When a Zn atom (bonded to 4 O; 2.76 Å from the defect) at interstitial H (charge -1; as a hydroxyl; nearest metals Ga at 2.6 Å, Ga at 2.7 Å, Zn at 2.8 Å, In at 2.9 Å and In at 3.0 Å) in a-InGaZnO4 at a low density of 5.53 g/cm³ is calculated with r2SCAN (remark: not checked against measurements; a learned potential made the glass; metals trap two of the electrons, and in HSE06 such forms are almost never as stable as charge +1; includes a lasting rearrangement of the glass; without the cell's charged background, about 0.2 eV higher per unit of positive charge; with the core hole its sign may differ), the Zn 1s XPS binding energy shift (initial-state approximation) referenced to the mean of all Zn sites in the defect-free film is 0.29 eV and the initial-state contribution to the Zn 1s binding energy shift, referenced to the same atom with no defect present is 0.07 eV.